DFT results

| compound | symmetry | system | functional | remark | result |
|---|---|---|---|---|---|
| InAl2P2As | Imm2 | (100) surface, 6.0 Å film | GGA-PBEsol | - | average nearest-neighbor distance ⟨dNN⟩ 2.395 Å; slab thickness between the outermost nuclei 4.717 Å; minimum nearest-neighbour distance 2.330 Å |
| ε-MoO3 | - | fluorine atom occupying an oxygen lattice site (FO) (site 2 of 3), substitution level 1/24 | r2SCAN+rVV10 | - | lattice parameter a 3.735 Å; lattice constant b 3.760 Å; lattice parameter c 7.277 Å; doped-site bond distance d_avg, averaged over the 2 nearest neighbours 2.042 Å; volume change per atom -0.203 % |
| hexagonal GaSe (10-10) surface | P63/mmc | t_film = 13.3 Å | r²SCAN | - | N(E) within ~0.2 eV of EF 0.340 states/eV per atom |
| monoclinic SnGeSSe | Pm | free-standing 2D crystal, thickness 1 layer | rev-vdW-DF2 | doubtful | VBM depth below vacuum 5.11 eV |
| monoclinic ScCu2InO4 (010) surface | C2/m | t_film = 4.8 Å | LDA | - | surface energy 1.24 J/m^2 |
| monoclinic BaLa2Cl8 | C2/m | - | MACE-MPA-0 (machine-learned potential) | - | volume 27.8 A^3/atom |
| CoTi | Pm-3m | (110) surface, 4.2 Å film | GGA-PBEsol | doubtful | average nearest-neighbor distance ⟨dNN⟩ 2.358 Å; slab thickness between the outermost nuclei 2.134 Å; minimum nearest-neighbour distance 2.358 Å |
| trigonal Si2CGe (11-20) surface | P3m1 | t_film = 6.8 Å | GGA-PBE | - | VBM depth below vacuum 4.49 eV |
| monoclinic Ga8Se7S | Cm | free-standing 2D crystal, number of layers: 2 | PBE+D3(BJ) | doubtful | cleavage energy Ecl 0.33 J/m^2 |
| orthorhombic TaTiZnSi | Fmmm | - | r²SCAN | - | N(E) within ~0.4 eV of EF 0.493 states/eV per atom |
| tetragonal IrPd (110) surface | P4/mmm | t_film = 7.8 Å | GGA-PBE | - | average nearest-neighbor distance ⟨dNN⟩ 2.665 Å; slab thickness between the outermost nuclei 5.936 Å; minimum nearest-neighbour distance 2.615 Å |
| Li4H3ZnN3 | Imm2 | C substituting for N (site 1 of 2), 8.33% C | revPBE | - | theoretical widest DOS gap near the Fermi level EF 1.604 eV; theoretical energy of the lowest unoccupied state relative to the highest occupied state 0.074 eV |
| monoclinic In4P2AsSb | Pm | neutral phosphorus-on-arsenic antisite defect (PAs), 32-atom supercell, referenced to the pure elements | PET-OMat-S (machine-learned potential) | - | defect formation energy 0.05 eV |
| chalcopyrite MgSiP2 (110) surface | - | t_film = 8.1 Å | r²SCAN | - | VBM depth below vacuum 5.54 eV |
| orthorhombic SnGe (100) surface | Fmmm | t_film = 5.5 Å | MS2 | doubtful: it includes the strain energy of another functional's geometry | surface energy 0.56 J/m^2 |
| MoSi2-type AlAu2 (001) surface | - | t_film = 13.1 Å | GGA-PBEsol | - | surface energy 1.44 J/m^2 |
| ZrTiSi2 | Pmn21 | - | GGA-PBE | - | N(E) within ~0.2 eV of EF 0.292 states/eV per atom |
| TiMoC | P3m1 | neutral Mo vacancy, 27-atom cell, from the pure elements | GGA-PBEsol | doubtful: it includes the strain energy of another functional's geometry | defect formation energy 4.45 eV |
| TaMoS2Se2 | P3m1 | neutral Ta vacancy, 24-atom cell | r²SCAN | doubtful: the average over energy may be far from the value at the Fermi level itself, and can even change the other way | N(E) within ~0.4 eV of EF 0.240 states/eV per atom |
| tetragonal Na2FeZnAs2 | P-4m2 | neutral iron-on-arsenic antisite defect (FeAs), 24 atoms/cell | GGA-PBEsol | not the ground state | average nearest-neighbor outward relaxation at the defect site -0.043 Å; largest displacement magnitude among host-lattice atoms 0.113 Å |
| Ga2PAs | P3m1 | (11-20) surface, 7.8 Å film | LDA | - | VBM depth below vacuum 5.56 eV |
| monoclinic GeSi3C (010) surface | Cm | t_film = 3.5 Å | GGA-PBEsol | - | surface energy 1.05 J/m^2 |
| monoclinic PdNi5Al6 (001) surface | C2/m | t_film = 12.3 Å | GGA-PBEsol | - | N(E) within ~0.2 eV of EF 0.469 states/eV per atom |
| Si4CGe3 | Cm | (010) surface, 9.2 Å film | LDA | - | WF 4.90 eV |
| WSeTe | P-3m1 | sheet, 3 layers | rev-vdW-DF2 | doubtful | electron affinity χ 4.00 eV |
| monoclinic BaPCl | Cc | - | GGA-PBEsol | - | direction-averaged hole mass mh (harmonic mean) 1.101 m_0; Hill shear modulus 11.80 GPa; isotropic Young's modulus in the Voigt–Reuss–Hill (VRH) scheme 31.77 GPa; VRH Poisson's ratio 0.346; polycrystalline longitudinal elastic wave velocity vl 3.617 km s⁻¹ |
| ZrSSe | R3m | sheet, 3 layers | PBE+D3(BJ) | - | cleavage energy Ecl 0.45 J/m^2 |
| Al4Se3S | P3m1 | Si substituting for Al (site 2 of 4), 1 in 16 | PBE+rVV10L+U | - | theoretical widest DOS gap near the Fermi level EF 1.050 eV; theoretical energy of the lowest unoccupied state relative to the highest occupied state 0.000 eV |
| B1 MgSe (110) surface | - | t_film = 3.9 Å | GGA-PBEsol | - | VBM depth below vacuum 5.51 eV |
| monoclinic Sn5ZnO6 | Pm | free-standing 2D crystal, number of layers: 2 | r²SCAN | - | direction-averaged hole mass mh (harmonic mean) 1.333 m_0 |
| trigonal Ag2GaAlO4 | P-3m1 | zinc atom occupying an aluminum lattice site (ZnAl), substitution level 1/4 | HSEsol | - | theoretical widest DOS gap near the Fermi level EF 1.755 eV; theoretical energy of the lowest unoccupied state relative to the highest occupied state 0.000 eV; total magnetic moment per cell 1 μ_B; maximum spin magnetic moment on a single atom 0.094 μ_B |
| ferroelectric LiTaO3 | R3c | (11-20) surface, 10.3 Å film | GGA-PBEsol | - | electron affinity χ 3.29 eV |